- SnGeBi₄Se₈, 2D sheet, +1.2% equibiaxial in-plane strain: SCAN theoretical bandgap 0.00 eV